Calculated properties

r²SCAN+U gives triclinic CaV₂P₄O₁₄ [#2] an E above hull of 0.0 meV per atom and a crystal density of 3.21 g/cm³.
HSE06 hybrid DFT gives monoclinic VInI₄ [#12] a magnitude of the largest V magnetic moment within atomic spheres of 2.64 μ_B, a magnitude of the largest In magnetic moment within atomic spheres of 0.26 μ_B and a magnitude of the largest I magnetic moment within atomic spheres of 0.11 μ_B.
r2SCAN meta-GGA gives lithium niobate-type ZnGeO₃ a valence-band separation Ev1 − Ev2 of 0.00 eV.
r²SCAN+U gives triclinic VNb₄MgO₁₂ [#1] a largest magnetic moment from the spin density integrated over an atomic sphere of 2.06 μ_B.
r²SCAN+U predicts that RbCuPuCl5 [C2/c] has an unsigned on-site spin magnetic moment (Pu, w/ SOC) of 4.58 μ_B and a net spin magnetic moment including spin–orbit interaction of 4.86 μB per formula unit.
r²SCAN+U predicts that triclinic SrMn₂P₂O₈ [#2] has a net magnetization of 0.00 μB per atom.
r2SCAN meta-GGA predicts that Er6Co2Ga [Immm] has a g(EF) of 0.69 per eV per atom.
r²SCAN+rVV10 predicts that C4H4CuN4O6 [Pmna] has a DOS effective mass md* of the conduction band of 22 mₑ, an effective conduction band density of states (300 K) of 2.6e+21 cm^-3, an energy of the next same-spin conduction band above the lowest conduction band of 0.00 eV, a hole effective mass of 28 mₑ, an effective hole mass for density of states calculations of 8.9 mₑ and an effective density of states in the valence band at room temperature of 6.7e+20 cm^-3.
r²SCAN+rVV10 predicts that rhombohedral Ir₂La₄Br [#166] has a volume of 31.6 Å^3/atom.
r²SCAN+rVV10 predicts that monoclinic Sn₂Se₃ [#9] has an elastic constant C44 of 4.5 GPa, an elastic constant C55 of 19.5 GPa, an elastic constant C66 of 8.3 GPa, an elastic constant C15 of -5.4 GPa, an elastic constant C25 of 2.4 GPa and an elastic constant C35 of 2.5 GPa.
r²SCAN+rVV10 gives monoclinic UB₂O₆ [#15] a hole mass along the b-axis of 4.1 mₑ, a hole effective mass along the c axis of 4.5 mₑ and an effective hole mass mh along the reciprocal axis a* of 25 mₑ.
r2SCAN meta-GGA predicts that tetragonal GaZn₇Ca₂ [#115] has a width of the photon-energy range with hyperbolic dispersion of 0.00 eV and a ⟨ε2^inter⟩ (800–2500 nm) of 30.
r2SCAN meta-GGA predicts that tetragonal NiPt₂Ge [#140] has a plasma energy ħω_p of 1.60 eV, a root-mean-square Fermi velocity of 2.66 ×10⁵ m/s, an electrical resistivity times electron MFP of 55.9 ×10⁻¹⁶ Ω m², a ħω_p,min of 1.33 eV, a max. plasma freq. of 1.72 eV and a product of bulk resistivity and mean free path (ρ0λ) along the optimal axis of 47.6 ×10⁻¹⁶ Ω m².
r2SCAN meta-GGA predicts that V3CoNi2 [P4/mmm] has a largest magnetic moment from the spin density integrated over an atomic sphere of 0.93 μ_B.
r2SCAN meta-GGA gives cubic CuIrY₂ [#225] a N(EF) including spin-orbit coupling of 0.55 per eV per atom and a cohesive energy Ec including the spin-orbit interaction of 5.21 eV per atom.
r2SCAN meta-GGA predicts that rhombohedral Ru₃ScBa₄O₁₂ [#166] has an occupation n_5p per Ba atom of 5.9, a mean energy of the filled barium 5p states measured from the valence band edge of -12.09 eV, an occupation n_3d per Sc atom of 1.3, a mean energy of the filled scandium 3d states measured from the valence band edge of -3.98 eV, an occupation n_4d per Ru atom of 5.8 and a mean energy of the filled ruthenium 4d states measured from the valence band edge of -4.30 eV.
r²SCAN+rVV10 gives rhombohedral HgPbNa₂Br₆ [#146] an electron effective mass in the ab plane of 1.0 mₑ and an electron effective mass along [001] of 0.84 mₑ.
r²SCAN+rVV10 predicts that Cs2Ag2VTe4 [C222] has a plasma energy ħω_p of 0.83 eV, a root-mean-square Fermi velocity of 2.00 ×10⁵ m/s, an electrical resistivity times electron MFP of 146 ×10⁻¹⁶ Ω m², a ħω_p,min of 0.38 eV, a max. plasma freq. of 1.03 eV and a product of bulk resistivity and mean free path (ρ0λ) along the optimal axis of 98.4 ×10⁻¹⁶ Ω m².
r2SCAN meta-GGA gives tetragonal GaRh₄La₂Si₃ [#115] a plasma energy ħω_p of 3.76 eV, a root-mean-square Fermi velocity of 4.04 ×10⁵ m/s, an electrical resistivity times electron MFP of 15.2 ×10⁻¹⁶ Ω m², a ħω_p,min of 1.99 eV, a max. plasma freq. of 4.39 eV and a product of bulk resistivity and mean free path (ρ0λ) along the optimal axis of 11.3 ×10⁻¹⁶ Ω m².
r2SCAN meta-GGA predicts that tetragonal GaPd₄Y₂Si₃ [#115] has a L* of 78, a colour parameter a* of -1, a CIELAB yellow-blue coordinate b* of 10 and a chroma C* of 10.
r²SCAN+rVV10 predicts that K2TlInI4 [P2/m] has an average electron effective mass of 0.44 mₑ.
r2SCAN meta-GGA gives tetragonal Cu₂YPrO₂S₂ [#99] an average electron effective mass of 0.41 mₑ.
r²SCAN+rVV10 gives Y2Te [Pnma] a N(EF) including spin-orbit coupling of 0.66 per eV per atom.
r2SCAN meta-GGA gives cubic SnTa₆Sb [#200] a reflectivity at 450 nm of 52 %, a reflectivity at 550 nm of 52 %, a reflectivity at 633 nm of 56 % and a reflectivity at 650 nm of 57 %.
r2SCAN meta-GGA predicts that monoclinic SnAgTeO₆ [#15] has an elastic constant C46 of -2.3 GPa.
r²SCAN+rVV10 predicts that recoil-free γ-ray resonance absorption by tin-119 in triclinic Sn₂ScNaF₈ [#2] has a Sn isomer shift relative to CaSnO₃ or SnO₂ of 3.39 mm/s, a tin quadrupole splitting Δ of 1.83 mm/s, an electric field gradient Vzz at Sn of -22.1 ×10²¹ V/m² and a Sn-site field-gradient asymmetry parameter of 0.02.
r²SCAN+rVV10 predicts that rhombohedral SrTl₄Cl₆ [#167] has a volume of 30.8 Å^3/atom.
r2SCAN meta-GGA gives tetragonal InAuNb₂ [#139] (remark: metallic, and in good metals electrons carry most of the heat) a Pugh ratio (K/G) of 3.37, a P-wave velocity VP of 4.51 km/s, a shear wave velocity of 2.08 km/s, an average speed of sound of 2.34 km/s, a ΘD of 265 K and a κph,min of 0.70 W m⁻¹ K⁻¹.
r2SCAN meta-GGA predicts that monoclinic RbVO₂(SeO₄)·3H₂O [#4] has a rigidity modulus of 17.0 GPa, an E of 43.1 GPa, a Poisson's ratio (μ) of 0.27, a crystal density of 2.94 g/cm³, a modulus of hydrostatic compression of 28.2 GPa and an elastic anisotropy index Aᵁ of 1.5.
r²SCAN+rVV10 shifted to the HSE06 gap predicts that monoclinic MgNaRbBr₄ [#11] has an energy at which direct absorption first reaches 1 per micrometre of 5.33 eV, a calculated absorption onset relative to the band gap of 0.10 eV, an energy at which direct absorption first reaches 10 per micrometre of 6.29 eV, a direct absorption coefficient at 589 nm of 0.00 per μm and an ideal solar conversion efficiency of a 0.5 micron thick PV cell without phonon-assisted absorption of 0.0 %.
r²SCAN+rVV10 gives hexagonal W₂Se₃S [#187] an avg. Bader charge (W) of 1.24 e, an avg. Bader charge (Se) of -0.58 e and an avg. Bader charge (S) of -0.75 e.
r2SCAN meta-GGA predicts that cubic Cu₄PdCa [#216] has an electric field gradient Vzz at Ca of 0.00 ×10²¹ V/m², an electric field gradient Vzz at Pd of 0.00 ×10²¹ V/m², an electric field gradient Vzz at Cu of -3.72 ×10²¹ V/m², a Cu-site field-gradient asymmetry parameter of 0.00, a magnitude of CQ(Cu) of 19.8 MHz and a highest pure quadrupole resonance frequency of copper of 9.88 MHz.